Simulation summary

Task: estimate the DFT-HSE06 result for YGe2NbO8 in I-4m2.
Answer: calculated Eg 4.53 eV

Task: estimate the LDA+SOC result for Mg4STeSe2 in Amm2.
Answer: vt (polycrystal) 2.149 km/s and Debye temperature from elastic constants 243.0 K

Q: What does MACE-MPA-0 (machine-learned potential) give for Nb5Ga in P2/m?
A: The volume is 17.6 Å³/atom.

Q: What does DFT-PBEsol give for K2H2S in C2/c?
A: The incompressibility is 21 GPa.

Q: What does LDA+U give for SrCoS2O8 in C2/m (remark: doubtful)?
A: The harmonic mean of the directional hole effective masses is 4.234 m_e.

Q: What does rVV10 give for CeCoSi2 in Cmcm?
A: The magnetic moment per atom is 0.09 Bohr magnetons per atom.

Q: What does GAM give for LuCoH6 in R-3m?
A: The elastic constant C13 is 32.36 GPa, the elastic constant C33 is 120.0 GPa, the elastic constant C44 is 27.68 GPa, the Poisson's ratio (Voigt–Reuss–Hill average) is 0.258, the aggregate compressional wave velocity VP is 4.372 km/s and the vt (polycrystal) is 2.498 km/s.

Q: What does DFT-r2SCAN give for ZrRhPdAu in Pmmm (+1.6% uniaxial strain along [010], other dimensions held)?
A: The N(E) within ~0.2 eV of EF is 0.207 states/eV per atom, the average electron speed at the Fermi level is 3.675 10⁵ m/s, the energy relative to the unstrained structure is 3.667 meV atom⁻¹ and the σ (uniaxial, tension positive) is 4.390 GPa.

Task: estimate the DFT-PBEsol result for ZrSiC2 in P3m1.
Answer: isotropic shear modulus μ (Hill approximation) 52.85 GPa, Hill-averaged Young's modulus 143.2 GPa, elastic constant C11 272.1 GPa, elastic constant C12 93.40 GPa and elastic constant C13 132.3 GPa

Task: estimate the HISS result for D022 vanadium trialuminide in I4/mmm (+0.5% biaxial strain in the (110) plane) (remark: without LO-TO splitting).
Answer: top zone-centre optical mode 413 cm^-1

Q: What does DFT-PBEsol give for magnesium tetraphosphide in P2_1/c?
A: The incompressibility is 62 GPa.

Task: estimate the DFT-HSE06 result for BaAuIn in P-6m2 (on the lattice of BaPdIn).
Answer: lowest Γ-point phonon frequency excluding acoustic modes (imaginary reported as negative) 60.62 cm^-1

Task: estimate the rVV10 result for ZnSbP in P3m1 (remark: without LO-TO splitting).
Answer: top zone-centre optical mode 179 cm^-1

Task: estimate the r²SCAN+D3(BJ)-ATM result for Cs2PoBrCl5 in I4mm (+3% biaxial strain in the (100) plane).
Answer: calculated Eg 3.45 eV

Task: estimate the DFT-r2SCAN result for Na3Ag2AuF6 in C2/m (+0.8% biaxial strain in the (001) plane).
Answer: volume 15.1 Å³/atom

Q: What does MACE-MPA-0 (machine-learned potential) give for MnZn2CoSe4 in P-42m (remark: doubtful: it relaxed to a cell whose proportions differ from the given one's by over 8%)?
A: The isotropic shear modulus μ (Hill approximation) is 15.81 GPa, the Hill-averaged Young's modulus is 38.82 GPa, the frequency of the highest optical mode at Γ in the computed cell is 199.7 cm^-1, the energy of mixing ΔE_mix (reference states: MnCo3Se4 and MnZn3Se4, both in space group P-43m) is 49.30 meV atom⁻¹, the Poisson's ratio (Voigt–Reuss–Hill average) is 0.228 and the aggregate compressional wave velocity VP is 2.987 km/s.